Simulation summary

With DFT (r2SCAN), we obtain for a neutral tin-on-titanium antisite (Sn_Ti) in cubic barium tin titanium oxide Ba2SnTiO6 in Fm-3m, cubic (simulation box of 40 atoms) an average outward movement of the atoms coordinating the defect site of 0.053 Å and a largest host-atom relaxation distance of 0.053 Å. With DFT (r2SCAN), we obtain for a neutral Ti vacancy (site 1 of 3) in Ti2Se3 in P-31c (40-atom cell) an average outward movement of the atoms coordinating the defect site of 0.006 Å and a largest host-atom relaxation distance of 0.119 Å. With DFT (r2SCAN), we obtain for a neutral Ge vacancy (site 4 of 7) in Sn5Si2Ge7 in R3m (42-atom cell) an average outward movement of the atoms coordinating the defect site of -0.471 Å and a largest host-atom relaxation distance of 0.922 Å. Calculations on a neutral Se vacancy (site 2 of 5) in Hf2SnSSe5 in P3m1 (36-atom cell) with r²SCAN+D3(BJ) yield an average outward movement of the atoms coordinating the defect site of 0.060 Å and a largest host-atom relaxation distance of 0.062 Å. Calculations on a neutral missing silver atom (V_Ag) in tetragonal AuAgIn intermetallic in I4mm, tetragonal (simulation box of 27 atoms) with DFT (r2SCAN) yield an average outward movement of the atoms coordinating the defect site of -0.099 Å and a largest host-atom relaxation distance of 1.018 Å. Calculations on a neutral missing oxygen atom (Va_O) (2-fold site) in trigonal CsVS2O8 in P-3, trigonal (simulation box of 36 atoms) with DFT-PBEsol yield an average outward movement of the atoms coordinating the defect site of -0.400 Å and a largest host-atom relaxation distance of 0.635 Å. Calculations on a neutral missing titanium atom (V_Ti) (next to 3 N) in orthorhombic Ti4BN2 in Cmcm, orthorhombic (simulation box of 42 atoms) with DFT (r2SCAN) yield an average outward movement of the atoms coordinating the defect site of 0.082 Å and a largest host-atom relaxation distance of 0.144 Å. With DFT (r2SCAN), we obtain for a neutral palladium-on-magnesium antisite (Pd_Mg) in tetragonal Mg2HfPd9 intermetallic in P4/mmm, tetragonal (simulation box of 48 atoms) an average outward movement of the atoms coordinating the defect site of -0.013 Å and a largest host-atom relaxation distance of 0.031 Å. Calculations on a neutral missing boron atom (V_B) (site 5 of 6) in trigonal B3P2Sb in P3m1, trigonal (simulation box of 48 atoms) with DFT (r2SCAN) yield an average outward movement of the atoms coordinating the defect site of 0.062 Å and a largest host-atom relaxation distance of 0.091 Å. With DFT (r2SCAN), we obtain for a neutral arsenic-on-aluminum antisite (As_Al) (site 4 of 4) in rhombohedral Al4N2PAs in R3m, rhombohedral (simulation box of 32 atoms) an average outward movement of the atoms coordinating the defect site of 0.247 Å and a largest host-atom relaxation distance of 0.250 Å. With DFT (r2SCAN), we obtain for a neutral missing hydrogen atom (V_H) in cubic potassium lithium aluminum hydride K2LiAlH6 in Fm-3m, cubic (simulation box of 40 atoms) an average outward movement of the atoms coordinating the defect site of 0.025 Å and a largest host-atom relaxation distance of 0.086 Å. Calculations on a neutral O vacancy (site 7 of 7) in ThTa2O7 in P-1 (40-atom cell) with DFT (r2SCAN) yield an average outward movement of the atoms coordinating the defect site of -0.217 Å and a largest host-atom relaxation distance of 0.684 Å. Calculations on a neutral indium-on-nitrogen antisite (In_N) in cubic magnesium indium nitride Mg6In2N in Fm-3m, cubic (simulation box of 72 atoms) with DFT (r2SCAN) yield an average outward movement of the atoms coordinating the defect site of 0.517 Å and a largest host-atom relaxation distance of 0.517 Å. Calculations on a neutral missing antimony atom (V_Sb) in tetragonal ScSbTe in I4/mmm, tetragonal (simulation box of 30 atoms) with DFT (r2SCAN) yield an average outward movement of the atoms coordinating the defect site of -0.203 Å and a largest host-atom relaxation distance of 0.595 Å. Calculations on a neutral O vacancy in K2CuPbN6O12 in Fmmm (44-atom cell) with DFT-PBEsol yield an average outward movement of the atoms coordinating the defect site of -0.040 Å and a largest host-atom relaxation distance of 0.274 Å. Calculations on a neutral Mg vacancy (site 4 of 4) in Mg7In4Sn in P-3m1 (48-atom cell) with DFT (r2SCAN) yield an average outward movement of the atoms coordinating the defect site of -0.044 Å and a largest host-atom relaxation distance of 0.093 Å.